{"compound": "Y3ScO", "space_group": "Pm-3m, cubic", "method": "HISS", "bulk modulus K [GPa]": 69}
{"compound": "Be2Hg4TeSe5", "space_group": "Cm, monoclinic", "method": "MACE-MPA-0+D3(BJ) (machine-learned potential)", "isotropic aggregate V_S [km/s]": 1.571, "Debye temperature from elastic wave velocities [K]": 179.3}